First-principles data

formula	space group	system	method	remark	result
In6Te5S	-	nanosheet	GGA-PBEsol	-	mean distance to the nearest neighbour 2.715 Å; height between the outermost atoms 5.644 Å; lattice constant a 7.261 Å; mean distance from Te to its 3 nearest neighbours 2.825 Å; mean distance from S to its 3 nearest neighbours 2.543 Å
TiSiC2	P3m1	As substituting for C (site 6 of 6), 1 in 18	GGA-PBE	doubtful	net spin moment of the cell 0.001 μB; largest spin moment on one atom 0.000 μB
ordered RbBSe0.5S2.5	P21, #4	-	PET-MAD-S 1.6+D3(BJ) (machine-learned potential)	-	volume 23 Å³ per atom
ordered Zn0.25Cd0.75Se	P-43m, #215	-	HSE06 hybrid DFT	-	calculated band gap 1.9 eV
ordered Cs0.25K0.75Cl	Pm-3m, #221	-	GGA-PBE	-	static dielectric constant 7
SnPbZrTiO6	R3m, #160	-	MACE-MPA-0 (machine-learned potential)	doubtful: the cell and its end members may not have kept one structure	energy of mixing from Pb2ZrTiO6 and Sn2ZrTiO6 in the R3m structure -0.675 meV/atom
ordered Hf0.5Zr0.5Mn2	P63mc, #186	-	GGA-PBE	-	density of states within about 0.4 eV of the Fermi level 1.228 states/eV per atom; spin polarisation near the Fermi level 15.45 %; largest spin moment on one atom 0.976 μB
Pd2InSb	-	(100) film, about 8 Å thick (on the ordered crystal's own axes), with Sn for the outermost In	GGA-PBE	-	work function 4.4 eV
ordered W0.5Mo0.5O2	-	niobium substitutional on molybdenum (NbMo) in a sheet, substitution level 1/6	r2SCAN meta-GGA	-	work function 6.9 eV
AlBNP	Cm	(010) surface, 4.6 Å film	PBE+D3(BJ)	-	density of states within about 0.2 eV of the Fermi level 0.300 states/eV per atom
ordered YGa0.5In0.5N2	R-3m, #166	neutral indium vacancy defect (VIn), vs. pure elements, 32 atoms/cell	r²SCAN+D3(BJ)	doubtful: it includes the strain energy of another functional's geometry	formation energy 6.2 eV
FeCoB2 (iron cobalt boride)	Pmn21, #31	(100) slab, 4.5 Å thick	GGA-PBEsol	-	net magnetic moment 0.4 μB per atom